With rev-vdW-DF2 on r2SCAN+rVV10 geometries, we obtain for the reaction Si-O + H2O → Si-OH + H-O of one molecule with one Si-O bond in densified amorphous SiO2 (mean over 3 typical bonds) (remark: barely checked against measurements; the glass is a bond-switching model; probably about 0.2 eV too low, to judge by coupled cluster on molecules; at some sites the attacked bond doesn't fully break) a saddle-point energy (isolated molecule + pristine glass taken as zero) of 1.63 eV. Calculations on the band of the bend of CH bonded to two C and Ru (mixed with the C-C stretch of CH bonded to two C and Ru; the 4th highest in wavenumber of 6 such; 2 modes per cell) at the reacting site after the step Si-H* + RuCp2 → Si-Ru(C5H5)* + CpH on H–Si(100)(2×1) with one Si–H bond per dimer atom (1.2 nm² per periodic cell) with rev-vdW-DF2 (remark: not checked against measurements; the product may have lower forms) yield an integrated IR absorption intensity per cell, polarised along the surface normal of 2.9 km/mol. With ωB97M(2)//PBE0-D3(BJ), we obtain for the gas-phase reaction Ru(CO)4(NMe3) → Ru(CO)4 + NMe3 (remark: this method missed its lab check) a bond-breaking enthalpy at 298 K of 116.2 kJ mol⁻¹. Calculations on the reaction Rh(acac)3(g) + AlCl3(g) + 12 H2(g) → RhAl(s) + 15/2 C2H4(g) + 3 HCl(g) + 6 H2O(g) (acac: acetylacetonate) with ωB97M-V with measured sublimation enthalpies and rev-vdW-DF2's formation energy of the solid (remark: this method missed its lab check) yield a reaction enthalpy at 298 K of 1.02 eV. With optB88-vdW//rev-vdW-DF2, we obtain for the O-transfer step from adsorbed WO2I to the W(110) surface, WO2I* → WOI* + O* (remark: the same calculation in rev-vdW-DF2 missed its lab check; the saddle has no imaginary mode on a rigid slab) an Ea from the adsorbed reactant of 0.35 eV. With r2SCAN+rVV10//rev-vdW-DF2, we obtain for SiI2OCH(CH3)2(a) → CH3CH(CH3)O(a) + SiI2(a) on the Si-terminated (111) surface of TiSi2 with the C54 structure (remark: not checked against measurements) a surface reaction energy ΔE, each adsorbate in its own cell of 0.28 eV. With transition-state theory on HSE06-D3(BJ)//r2SCAN+rVV10, we obtain for the reaction [C6H6N]* + Mo(MeCp)(CO)2(NO) → [C6H6N]Mo(MeCp)(CO)(NO)* + CO (Mo(MeCp)(CO)2(NO) = dicarbonyl(methylcyclopentadienyl)(nitrosyl)molybdenum) at a full inhibitor layer of aniline (bound by aniline + OH* → C6H6N* + H2O; 4.5 per nm²) on amorphous Al2O3 with 7.2 OH per nm² (1.11 nm² cell, gas at 10 Pa) (remark: not checked against measurements; from a constrained structure, not a true saddle; one patch of a glass that a learned potential made; the slab has a lower form; with estimated vibrations) an Arrhenius activation energy at 250 °C, relative to the adsorbed state of 4.90 eV, a log10[k(250 °C)/s⁻¹] for the adsorbed precursor state reacting of -35.9 and a log10 of the reaction probability per impingement at T = 250 °C of -48.7. Calculations on ScAg2 [I4/mmm, No. 139] with PBEsol + Boltzmann transport with electron-phonon scattering (remark: the same calculation in r2SCAN missed its lab check) yield a phonon-limited electrical resistivity along a at 295 K of 8.77 micro-ohm cm, a ρph along the c axis at 295 K of 9.51 micro-ohm cm, an electron-phonon resistivity ρe-ph at 295 K (inverse of the orientationally averaged conductivity) of 9.00 micro-ohm cm and a λ_mfp at 295 K, from ρλ/ρe-ph of 17.7 nm. Calculations on the gas-phase dissociation BaMe2⁻ → BaMe + CH3⁻ with ωB97M-V//ωB97X-D3(BJ) (remark: not checked against measurements) yield a dissociation energy at 0 K of 2.58 eV. Calculations on an adlayer of TaCp on N-terminated ε-TaN(10-11) (1.96 nm² cell) with rev-vdW-DF2 (remark: not checked against measurements; a forced packing, past saturation) yield a mean energy of formation per adsorbate from Ta(s), CH4(g) and H2(g) at 4.6 per nm² of 4.64 eV and a mean energy of formation per adsorbate from Ta(s), CH4(g) and H2(g) at 5.1 per nm² of 5.05 eV. With r2SCAN+rVV10, we obtain for a free-standing (001) film of 6 cation layers cut from antipolar orthorhombic (Pbca) HfO2 (indexed on a 10.0 × 5.2 × 5.0 Å cell, with 5 H2O taken up on each face per 52 Å² cell) (remark: the same calculation in HSE06 missed its lab check; some molecules are loosely bound and turn easily; sensitive to the arrangement of H; the k-mesh can miss a band edge) an ionisation energy from the bulk band edge (mean of both faces) of 6.33 eV. With DFT (r2SCAN), we obtain for wurtzite ZnO containing 4.17 at.% beryllium relative to total cations (zero stress, one Zn46Be2O48 special quasirandom structure (SQS)) (remark: not checked against measurements) a c-axis longitudinal speed of sound under open-circuit conditions of 6.59 km/s. With r2SCAN+rVV10//rev-vdW-DF2, we obtain for the elementary step CH2CHCHO* + O* → CH2CHCO* + OH* on Ru(0001) (remark: not checked against measurements) a surface reaction energy ΔE, each adsorbate in its own cell of 0.39 eV. With ωB97X-D3(BJ), we obtain for the gas-phase ligand exchange Rh(C2H4)2Cp + AlH3 → RhH(C2H4)2 + AlH2Cp a distance between the Rh and C atoms of the reacting bond in the first reactant of 2.20 Å, a Mayer bond order (MBO) of the reactive Rh–C bond in the first reactant of 1.83, a Hirshfeld charge of Rh in the first reactant of 0.37 e, a R_Al–H (reacting bond in reactant 2) of 1.59 Å, a Mayer bond order of the reacting Al-H bond in the second reactant of 0.95 and a Hirshfeld charge at the Al center of the second reactant of 0.49 e. With LAK ΔSCF on r2SCAN geometries, we obtain for a Ga atom (neighbours O at 1.86, 1.87 and 1.88 Å; H at 1.56 Å; nearest metal In at 3.07 Å; 1.56 Å from the defect) at an O vacancy holding two H (charge 0; as two H on metals; the missing O was bonded to 2 In and 2 Ga; nearest metals Ga at 1.7 Å, Ga at 2.2 Å, In at 2.4 Å, In at 2.4 Å and Zn at 3.6 Å) in amorphous 4:2:3 indium-gallium-zinc oxide (remark: not checked against measurements; a learned potential made the glass) a Ga 2p binding energy relative to the average for gallium in the defect-free film of 0.13 eV. Calculations on aqueous-phase scission of the silicon–oxygen bond in Si(OSiH3)3-OSiH3 (a molecular model for SiO2) by HF (3 additional explicit water molecules, 1 M etchant, associative mechanism) with ωB97M-V/C-PCM//B3LYP-D4 (remark: this method missed its lab check; the change with temperature is unreliable) yield a log10 of the reaction rate per bond in 1/s from the Eyring equation at 80 °C with 1 M etchant of -0.5.